Calculations on AlNiU (P-62m, hexagonal) with DFT (r2SCAN) yield a DOS at the Fermi level (SOC included) of 0.71 per eV per atom. Calculations on AlV2W (Ama2, orthorhombic) with DFT (r2SCAN) yield a DOS at the Fermi level (SOC included) of 0.95 per eV per atom and an atomisation energy per atom including spin-orbit effects of 5.28 eV per atom. Calculations on Ba2Pt6BSb (R-3m) with DFT (r2SCAN) yield a DOS at the Fermi level (SOC included) of 0.41 per eV per atom. With DFT (r2SCAN), we obtain for MgTi2Ir2CuAl2 (P-4m2) a DOS at the Fermi level (SOC included) of 0.53 per eV per atom and an atomisation energy per atom including spin-orbit effects of 5.06 eV per atom. Calculations on GeNaO5Te (C2/c, monoclinic) with DFT (r2SCAN) yield a DOS at the Fermi level (SOC included) of 0.07 per eV per atom. Calculations on Ca2NaO6Os (P21/c, monoclinic) with DFT (r2SCAN) yield a DOS at the Fermi level (SOC included) of 0.14 per eV per atom and an atomisation energy per atom including spin-orbit effects of 5.19 eV per atom. Calculations on Ba2PdPt2 (Immm, orthorhombic) with DFT (r2SCAN) yield a DOS at the Fermi level (SOC included) of 0.28 per eV per atom. With DFT (r2SCAN), we obtain for Hf2MgPt3 (Imma, orthorhombic) a DOS at the Fermi level (SOC included) of 0.55 per eV per atom and an atomisation energy per atom including spin-orbit effects of 5.89 eV per atom.